First-principles data

We ran DFT-PBEsol on MnIr2 (Cm) and found that its highest spin polarisation of the phonon-limited conductivity along any direction is 0.00 %, its absolute value of the average spin polarisation of the phonon-limited current is 0.00 % and its phonon-limited resistivity along the most conductive direction at room temperature is 36.23 uOhm cm.

When GdIn3 (Pm-3m, cubic) is calculated with DFT-PBEsol, the highest spin polarisation of the phonon-limited conductivity along any direction is 0.00 %, the absolute value of the average spin polarisation of the phonon-limited current is 0.00 % and the phonon-limited resistivity along the most conductive direction at room temperature is 13.75 uOhm cm.

When MgMnGe (P4/nmm, tetragonal) is calculated with DFT-PBEsol, the highest spin polarisation of the phonon-limited conductivity along any direction is 0.00 %, the absolute value of the average spin polarisation of the phonon-limited current is 0.00 % and the phonon-limited resistivity along the most conductive direction at room temperature is 72.56 uOhm cm.

We ran DFT-PBEsol on FeIr5 (Cmmm, orthorhombic) and found that its highest spin polarisation of the phonon-limited conductivity along any direction is 0.00 %, its absolute value of the average spin polarisation of the phonon-limited current is 0.00 % and its phonon-limited resistivity along the most conductive direction at room temperature is 17.86 uOhm cm.

When Tc2Fe3Al3 (Immm, orthorhombic) is calculated with DFT-PBEsol, the highest spin polarisation of the phonon-limited conductivity along any direction is 0.00 %, the absolute value of the average spin polarisation of the phonon-limited current is 0.00 % and the phonon-limited resistivity along the most conductive direction at room temperature is 52.09 uOhm cm.

When MnSn2 (I4/mcm) is calculated with DFT-PBEsol, the highest spin polarisation of the phonon-limited conductivity along any direction is 0.00 %, the absolute value of the average spin polarisation of the phonon-limited current is 0.00 % and the phonon-limited resistivity along the most conductive direction at room temperature is 48.40 uOhm cm.